Q: What does transition-state theory on rev-vdW-DF2//r2SCAN+rVV10 (no better than guessing on published processes) give for the initial uptake of MoO2Cl2 after the inhibitor (dimethylamino)trimethylsilane (100 Pa; a layer with a one-molecule gap in each cell wherever it stays) on bare Mo(110) versus β-Si3N4(0001) with 6.0 OH and 6.0 NH per nm² (precursor at 10 Pa) (remark: this method missed its lab check on sticking probabilities; first steps on ideal surfaces, not a film's selectivity; the slab has a lower form; this approach missed its lab check on selectivity; uptake on Mo(110) may be too high; uptake on hydroxylated Si3N4 may be too high)?
A: The log10 of the uptake rate on Mo(110) over that on hydroxylated Si3N4 (250 °C) is 5.2, the log10 of the uptake rate on Mo(110) over that on hydroxylated Si3N4 (400 °C) is 4.9 and the log10 of the uptake rate on Mo(110) over that on hydroxylated Si3N4 (550 °C) is 4.7.